First-principles data

formula, case, theory, remark, result
AlN(10-10) surface with each top-layer Al capped by one NH2 and each top-layer N by one H, "gain peak (mostly the N-C stretch of CH3 bonded to N) in the infrared difference spectrum (after less before, reacting groups only, field normal to the surface, 20 cm-1 line width) of the step N-H* + Hf(NEtMe)4 → N-Hf(NEtMe)3* + HNEtMe, computational cell 0.9 nm² in area", r2SCAN+rVV10, not checked against measurements; noisy force constants; the product may have lower forms, "infrared intensity gained (per cell, as that of one line of the same height) 4.9 km/mol"
α-cristobalite SiO2(101) with 4.9 single silanols per nm², "reaction O-H* + ZrCl4 → O-ZrCl3* + HCl (first ligand exchange), 1.63 nm² cell", r2SCAN+rVV10, the saddle may be that of another motion, zero-point correction to the activation barrier (from the adsorbed state) -0.11 eV; zero-point correction to the transition-state energy (relative to the separated reactants) -0.08 eV
isolated system of one neutral calcium atom and one neutral iridium atom, "lowest electronic state found, relative to the separated-atom limit", scalar-relativistic MP2, "not checked against measurements; lacks spin-orbit coupling, which matters here; far from CCSD(T), as second order isn't enough", interaction energy (1.5 Å apart) 8.717 eV; interaction energy (1.6 Å apart) 3.677 eV
clean Ru(0001), "H2O adsorbed on a full inhibitor layer of (dimethylamino)trimethylsilane (bound by SiMe3(NMe2) → SiC5H14N* + ½ H2; 1.9 per nm²), 1.57 nm² of surface per supercell", r2SCAN+rVV10, -, shortest distance from the molecule's O to the surface's Ru 2.33 Å; net Bader charge of the adsorbed molecule 0.00 e
gas-phase reaction InMe3 + HF → InMe2F + CH4, -, ωB97M(2)//PBE0-D3(BJ), not checked against measurements, reaction enthalpy at 298 K -117.2 kJ/mol
CH3C-covered Si-terminated NbSi2(10-12), slab area 1.53 × 10⁻¹⁴ cm² per cell, rev-vdW-DF2, -, work function (4.6 per nm²) 4.16 eV; mean Bader charge per adsorbate (4.6 per nm²) -1.58 e
amorphous In-Zn oxide (In:Zn = 1:2), "O atom (bonded to 1 In and 3 Zn at 1.99 to 2.11 Å), defect-free, quenched sample 1", HSE06 on r2SCAN geometries, such values missed their lab check; a learned potential made the glass, quadrupole coupling C_Q of ¹⁷O 2.90 MHz
"unsupported ultrathin film of alpha-phase Al2O3 (corundum, R-3c) consisting of 5 cation layers parallel to (0001)", "indices based on a 4.8 × 4.8 × 13.0 Å unit cell, bare surfaces", HSE06 on r2SCAN+rVV10 geometries, not checked against measurements; the k-mesh can miss a band edge, ionisation energy (mean of both faces) 7.33 eV; electron affinity (mean of both faces) 1.17 eV; calculated band gap (counting any surface states) 6.16 eV